compound, symmetry, system, functional, remark, result
FeSi-type AuBe (001), -, 4.7 Å slab, PBE, -, electronic DOS in a window of about ±0.2 eV centered on the Fermi energy 0.287 states/eV per atom
LaCuPt4, "Cmmm, orthorhombic", -, PET-OMat-S (machine-learned potential), -, G_Hill 59.21 GPa; isotropic Young's modulus in the Voigt–Reuss–Hill (VRH) scheme 157.5 GPa; maximum phonon frequency at Γ (simulation cell) 235.6 cm⁻¹; excess enthalpy over a mechanical mixture of P6/mmm LaCu5 and P6/mmm LaPt5 -64.34 meV/atom; ν_VRH 0.330; longitudinal acoustic velocity (polycrystalline average) 3.967 km/s
Pd2Si, P-62m, "(10-10) surface, 16.8 Å film", PBEsol, -, surface energy 1.74 J/m2
HgZnSeTe (11-20), "P3m1, trigonal", 4.3 Å slab, HSE06, -, theoretical lowest direct band-gap energy E_dir 2.882 eV
WMoO4, -, "Nb substituting for Mo in a sheet, 1 in 6", PBEsol, -, E_vac − EF 6.60 eV
Cs4SnTe4, "P-43m, cubic", -, PBEsol, -, reciprocal of the direction-averaged inverse hole effective mass 4.333 mₑ
BiSbSe2Te, -, two-dimensional structure, WC, -, conduction band minimum below the vacuum level 4.80 eV
pseudobrookite MgTi2O5 (001), -, 5.0 Å slab, PBE, -, E_vac − E_VBM 6.03 eV
Heusler MnNi2Sb, Fm-3m, "(110) surface, 8.4 Å film", LDA, -, electronic DOS in a window of about ±0.2 eV centered on the Fermi energy 0.647 states/eV per atom; spin polarization near the Fermi level -11.67 %; largest local magnetic moment (spin contribution) 4.200 μ_B
ordered NaCl0.6Br0.4 (100), "C2/m, monoclinic", 13.6 Å slab, BLYP, doubtful: it includes the strain energy of another functional's geometry, surface energy 0.15 J/m2
Li2AgIn, "F-43m, cubic", "neutral In-on-Ag antisite (In_Ag), 32-atom cell, chemical potentials of the pure elements", PBEsol, -, defect formation enthalpy ΔHf -0.06 eV
TaMoS2Se2, "P-6m2, hexagonal", "Sb at the S position (Sb_S), -3% biaxial strain in the (0001) plane (indexed on the ordered cell), 1 in 8", PBE, doubtful, electronic DOS in a window of about ±0.4 eV centered on the Fermi energy 0.540 states/eV per atom
AuInSn, "R-3m, rhombohedral", -, PET-OMAD-S (machine-learned potential), -, formation enthalpy -0.20 eV atom⁻¹
MoSe2, "P21/m, monoclinic", "two-dimensional structure, 2-layer slab", r2SCAN+D3(BJ), -, E_vac − E_VBM 5.36 eV
ordered Sn0.5Ge0.5, "F-43m, cubic", -, PBE+D3(BJ), -, formation enthalpy 0.04 eV atom⁻¹
Ga2Al2PAs3 (11-20), "R3m, rhombohedral", 9.8 Å slab, PBEsol, -, E_vac − E_VBM 5.09 eV